With TM, we obtain for YCuSi (P-6m2) a theoretical band gap of 0.00 eV. With LDA, we obtain for a (10-10)-oriented V2W surface (P-3m1) (thickness t = 3.7 Å) a theoretical band gap of 0.00 eV. With HSE06, we obtain for MoSi2-type Au2Al (I4/mmm) a theoretical band gap of 0.00 eV. As measured, Au2Al (phase not stated) has a band gap of 0 eV (metallic, no gap). Calculations on Pd3In2As (Cmc2_1) with r2SCAN yield a theoretical band gap of 0.00 eV. Calculations on LaZn2GeN (Cmcm) with PBEsol yield a theoretical band gap of 0.00 eV. With HSE06, we obtain for a (010)-oriented MgCd2Te3 surface (Cc) (thickness t = 6.9 Å) a theoretical band gap of 2.57 eV. With TASK, we obtain for a (10-10)-oriented Zr2Ta3Ir surface (P6_3/mmc) (thickness t = 9.5 Å) a theoretical band gap of 0.00 eV. Calculations on C2N2H5Cl (Cmc2_1) with evGW0@r2SCAN yield a theoretical band gap of 9.46 eV. Calculations on a (110)-oriented BaSr surface (Fd-3m) (thickness t = 10.1 Å) with r2SCAN yield a theoretical band gap of 0.00 eV. Calculations on the (010) surface plane of imiterite (Ag2HgS2) (thickness t = 11.8 Å) with HSE06 yield a theoretical band gap of 1.66 eV. Calculations on a (100)-oriented lanthanum titanium trioxide surface (C2/m) (thickness t = 13.1 Å) with HISS+SOC (remark: doubtful) yield a theoretical band gap of 0.40 eV. Experimentally, bulk LaTiO3 (orthorhombic perovskite, Pbnm, Pnma) has a band gap of 0.2 eV. Calculations on SrPd2Si2 (I4/mmm) with r2SCAN-L yield a theoretical band gap of 0.00 eV. With HSE06, we obtain for a (110)-oriented HgZnSe2 surface (I-42d) (thickness t = 4.2 Å) a theoretical band gap of 2.52 eV. Calculations on the (10-10) surface of FeAl6Si2 (P-62m) (11.5 Å film) with HSE06 yield a theoretical band gap of 0.00 eV. With HSE06, we obtain for the (100) surface of Zr2PtSi2 (P4/mbm) (9.5 Å film) a theoretical band gap of 0.00 eV. With HSE06, we obtain for Hf2TaGe6 (C222) a theoretical band gap of 0.00 eV. Calculations on a (100)-oriented zircon lutetium vanadate surface (thickness t = 10.5 Å) with HSE06 yield a theoretical band gap of 4.38 eV. As measured, bulk LuVO4 (I41/amd) has a band gap of 3.8 eV (single crystal). With PBEsol+D3(BJ), we obtain for a (100)-oriented GaAl4N5 surface (I-4) (thickness t = 13.9 Å) a theoretical band gap of 0.85 eV. With HSE06, we obtain for a (11-20)-oriented IrAg2CuAl4 surface (P3m1) (thickness t = 10.5 Å) a theoretical band gap of 0.00 eV. Calculations on La2Ni2Zn (C2/m) with HSE12 yield a theoretical band gap of 0.00 eV. With HSEsol, we obtain for the (001) surface of SnGe2 (Imma) (9.0 Å film, hydrogen-capped) a theoretical band gap of 0.86 eV. With LDA, we obtain for a (10-10) film of Zr6PdSe2 (about 13 Å thick (on the ordered crystal's own axes)) a theoretical band gap of 0.00 eV. Calculations on a (001)-oriented Ag6Al surface (I4/mmm) (thickness t = 13.5 Å) with vdW-DF3-opt2 yield a theoretical band gap of 0.00 eV. Calculations on CaMgAg2Au3 (C2) with BEEF-vdW yield a theoretical band gap of 0.00 eV.